DFT results

Calculations on a (001)-oriented surface of orthorhombic CrGe₂ (space group Pnma, no. 62) (film thickness 16.3 Å) with DFT-LDA yield a WF of 3.65 eV.
With SOGGA, we obtain for a (100)-oriented surface of tetragonal BaSr₈Ca₄ (space group I4/m, no. 87) (film thickness 22.1 Å) a WF of 2.58 eV.
Calculations on a (110)-oriented surface of tetragonal Co₄Ni (space group I4/m, no. 87) (film thickness 11.6 Å) with vdW-DF-C09 yield a WF of 3.97 eV.
Calculations on a (112̄0)-oriented surface of rhombohedral HfZrTi₂N₄ (space group R3̄m, no. 166) (film thickness 7.8 Å) with DFT (PBEsol) yield a WF of 3.00 eV.